[HSE06 (relaxed in HSE06) + transition-state theory with r²SCAN prefactors] interstitial H in non-crystalline In-Zn oxide of metal ratio In:Zn = 5:1, model 5 (174 atoms/cell) (remark: a learned potential made the glass; the activation energy is too high, to judge by measurements): log10 of the defect's diffusivity in cm²/s (charge +1, at 100 °C) = -18.3, log10 of the defect's diffusivity in cm²/s (charge +1, at 200 °C) = -14.6, log10 of the defect's diffusivity in cm²/s (charge +1, at 300 °C) = -12.1, log10 of the defect's diffusivity in cm²/s (charge +1, at 400 °C) = -10.3
[PW6B95-D3(BJ)//ωB97X-D3(BJ)] gas-phase ligand exchange Hf(N(CH3)2)4 + AlH3 → HfH(N(CH3)2)3 + AlH2(N(CH3)2) (remark: not checked against measurements): reaction enthalpy at 298 K = -6.4 kJ/mol
[r²SCAN+rVV10 on r²SCAN geometries] added Ru atom in borophosphosilicate glass, 3 B + 2 P per 14 Si, charge q = +3, E_F − E_VBM = E_g/2, mean of the per-cell minimum-energy sites (remark: not checked against measurements; the glass is a bond-switching model): solution energy (against bulk Ru) = 8.91 eV, solution energy (against a free Ru atom) = 2.24 eV
[r²SCAN ΔSCF] beta-Si3N4 [P6_3/m, #176], Se_{N}, charge -3, on the N site with 3 Si at 1.73 to 1.74 Å, atom: Si with 3 N at 1.93 to 2.00 Å, 1 Se at 2.30 Å and 2 Si at 2.47 Å, 1.2 Å from the defect (remark: such values missed their lab check; the frozen core may make Si's shifts 10 to 20% too large): core-level Si 2p binding-energy shift (relative to the perfect crystal) = -2.68 eV, initial-state part of the Si 2p shift (relative to the perfect crystal) = -1.80 eV, final-state (screening) part of the Si 2p shift (relative to the perfect crystal) = -0.88 eV
[scalar-relativistic Hartree-Fock] free pair of neutral aluminum and chromium atoms, lowest potential curve found, separated-atom asymptote set to zero (remark: not checked against measurements): interaction energy (0.15 Å apart) = 10740.0 eV, interaction energy (0.2 Å apart) = 6132.9 eV, interaction energy (0.25 Å apart) = 3883.9 eV, interaction energy (0.3 Å apart) = 2648.0 eV, interaction energy (0.35 Å apart) = 1798.0 eV, interaction energy (0.4 Å apart) = 1251.0 eV
[r²SCAN+rVV10] α-cristobalite SiO2(101) with 4.9 NH2 per nm², reaction N-H* + ZrCl4 → N-ZrCl3* + HCl (first ligand exchange), 1.63 nm² cell (remark: the surface is metastable, as it has a lower form): highest occupied level of the slab (after the step, with any gaseous product gone, relative to vacuum) = -6.99 eV, lowest unoccupied level of the slab (after the step, with any gaseous product gone, relative to vacuum) = -2.62 eV, change in the cell's outward dipole (after the step, with any gaseous product gone, from the surface before the step) = -1.42 e Å
[r2SCAN meta-GGA] Pd2Si [P-62m, #189], H_{i}, 1 bar H2 atmosphere, in the absence of compound formation (remark: not checked against measurements): log10 of the solubility in H atoms per host atom (100 °C) = -12.2, log10 of the solubility in H atoms per host atom (400 °C) = -8.0, log10 of the solubility in H atoms per host atom (800 °C) = -6.0
[RPBE//rev-vdW-DF2] CH2CHCHC* → CHCHCHC* + H* on Si-terminated TiSi(210) (b < c < a) (remark: not checked against measurements): reaction energy (each species adsorbed separately) = -0.12 eV
[r²SCAN on r²SCAN+rVV10 geometries] gaseous 1,3-butadiene, C atom (bonded to 2 H and C; one of 2 alike), isolated, in vacuum: Bader charge of C (ground state) = -0.06 e, Bader charge of C (with the core hole, counting its charge) = -1.21 e
[rev-vdW-DF2//r²SCAN+rVV10] AlEt3 adsorbed on Si0.5Ge0.5(100)-(2×1), with one H on each dimer atom, coverage 0.82 per nm², reacted: split into AlC4H10 (on Ge) and C2H5 (on Si), 1 Al-C bond opened (remark: not checked against measurements; one random arrangement of the alloy; counts from the monomer, though the vapour can be largely dimers; other products may be lower): reactive adsorption energy from the gas (negative if exothermic) = -0.92 eV
[B2GP-PLYP-D3(BJ)//ωB97X-D3(BJ)] the gas-phase dissociative ionization e⁻ + Zr(SH) → Zr + SH⁺ + 2 e⁻ (remark: not checked against measurements; a ground state's spin is unsure; an atom's spin-orbit lowering may be too small; the neutral has a lower form): thermochemical threshold energy at 0 K = 13.75 eV
[B2GP-PLYP-D3(BJ)//ωB97X-D3(BJ)] gaseous TaEt⁻, quartet, anion of: ethyltantalum (remark: the doublet is spin-contaminated, so the true gap may differ much): electronic energy of the doublet relative to the quartet = 0.41 eV
[TASK on r²SCAN geometries] Si-substituted β-Ga2O3 (C2/m, Si on Ga sites, Si/(Si+Ga) = 8.33 at.%, 3.2×10²¹ cm⁻³), neutral dopant in a periodic supercell, site coordinated by 4 O, undoped r2SCAN lattice parameters, without SOC (remark: the same calculation in HSE06 missed its lab check): Fermi level above the valence band edge = 5.756 eV, rise of the absorption edge = 1.703 eV, optical effective mass of the electrons = 0.608 m_e, unscreened plasma energy = 2.68 eV
[B2GP-PLYP-D3(BJ)//ωB97X-D3(BJ)] the gas-phase dissociative ionization e⁻ + Co(NH2) → Co + NH2⁺ + 2 e⁻ (remark: not checked against measurements): thermochemical threshold energy at 0 K = 13.38 eV
[r2SCAN meta-GGA] Ga/F co-doped ZrO2 (antipolar o-phase, Pbca, 3.12% Ga on cation sites, 1.56% F on anion sites), fully relaxed, single Zr31GaO63F SQS (remark: not checked against measurements): energy relative to the polar Pca21 phase = -3.4 meV per formula unit
[LAK on r²SCAN geometries] amorphous In-Ga-Zn-O (In:Ga:Zn = 3:1:2), In atom (bonded to 5 O at 2.09 to 2.24 Å), melt-quench model no. 2, without defects (remark: such values missed their lab check, which had only other elements; a learned potential made the glass): quadrupole coupling C_Q of ¹¹⁵In = 188 MHz